Simulation summary

| Formula | Space group | Theory | Result |
|---|---|---|---|
| hexagonal Bi4CsSeTi3 | P6/mmm | r2SCAN+rVV10 | formation energy -0.5 eV atom⁻¹ |
| cubic Co9S2Se6(110) | Fm-3m | PET-MAD | machine learning force field (MLFF) energy of nondissociative NH3 adsorption at MLFF-relaxed geometries -1.14 eV |
| BaGa12O19 | P63mc | HSE06 hybrid DFT | net magnetic moment μ 0.0 μB per atom |
| tetragonal NiP4Si3 | I-42m | r2SCAN meta-GGA | density 3.20 g/cc; energy relative to the most stable decomposition products -11 meV/atom; atomization energy per atom 4.32 eV atom⁻¹ |
| orthorhombic ClO4Sr2V | Pbcm | r2SCAN meta-GGA | net magnetic moment μ 0.0 μB per atom |
| trigonal Ge2HfO12Sr4Ti | P3_221 | r2SCAN meta-GGA | density 6.36 g/cc; energy relative to the most stable decomposition products 38 meV/atom; atomization energy per atom 6.00 eV atom⁻¹ |
| trigonal Bi2PdPt | P-3m1 | r2SCAN meta-GGA | formation energy -0.3 eV atom⁻¹ |
| orthorhombic Ga2O5Si(010) | Pnma | r2SCAN meta-GGA | ionisation energy 8.2 eV |
| cubic N7Si4Ta | F-43m | r2SCAN meta-GGA | cell volume per atom 11 Å³/atom |
| Ba7Ru8O32 | P-4 | r2SCAN meta-GGA | weighted surface energy of the Wulff shape 0.36 J m-2; largest {hkl} Wulff area fraction 38 %; degree of flatness of the equilibrium particle shape 1.69; Wulff shape elongation 1; ECS sphericity 0.88; formation energy at a particle size of 5 nm -1.630 eV atom⁻¹ |
| InGa2AlO6 | C2/m | HSE06 hybrid DFT | calculated E_gap 4.2 eV |
| trigonal Hf2N2S | P-3m1 | r2SCAN+rVV10 | net magnetic moment μ 0.0 μB per atom |
| monoclinic Al11Cu10HO24Si | Pm | r2SCAN+U+rVV10 | interlayer sliding barrier 2.96 meV Å⁻²; sliding energy barrier (higher value if there are two interlayer gaps) 2.96 meV Å⁻² |
| Cs2InGaF6 | R-3m | r2SCAN+rVV10 | cell volume per atom 20 Å³/atom |
| orthorhombic CsCuLa2Se3Te | Cmcm | r2SCAN+rVV10 | cell volume per atom 32 Å³/atom |
| monoclinic Co2La4LiNaO12 | P2_1/c | HSE06 hybrid DFT | calculated E_gap 1.9 eV |